DFT results

* Sc(acac)3 adsorbed on Al/Sc-terminated Al3Sc(111) precovered with 6.9 H per nm², 2.03 nm² cell, acac: acetylacetonate: rev-vdW-DF2 (remark: the search may have missed a lower arrangement of the layer) d$_{max}$(Sc-O) within the adsorbate 2.26 angstrom, d$_{max}$(C-O) within the adsorbate 1.49 angstrom
* clean (10$\bar{1}$0) surface of β-Si$_{3}$N$_{4}$, C atom (in C3H9Si; bonded to 3 H and Si; C-Si 1.86 Å; one of 2 alike) of reacted SiMe3Cl (split into C3H9Si (on N) and Cl (on Si)), adsorption density 0.76 nm⁻²: HSE06 ΔSCF on r²SCAN+rVV10 geometries (remark: its lab check passed, but had no case like this; other products may be lower) C 1s binding energy (referenced to the vacuum level of the adsorbate-free surface, calibrated to one measured line) 288.94 eV